Computed values

r²SCAN predicts that MgBe$_8$C$_3$N$_2$ in P$\bar{3}$m1 has a shear modulus of 210 GPa and a Young's modulus of 467 GPa.
r²SCAN predicts that Mn$_3$B in Cmcm has a largest atomic moment of 2.94 μB, a magnetisation of 0.00 T, a size of the spin polarisation at Fermi level of 0.00 % and a lead of parallel spins over the best other order of -215 meV per magnetic atom.
r²SCAN predicts that Zr$_2$IrSn in Pnma has a density of 9.61 g/cm³, an energy above competing phases of 41 meV/atom, a cohesive energy of 6.21 eV/atom and a states at Fermi level of 0.69 per eV per atom.
r²SCAN predicts that Ni$_2$TaSi in P6$_3$mc has a calculated band gap of 0.0 eV.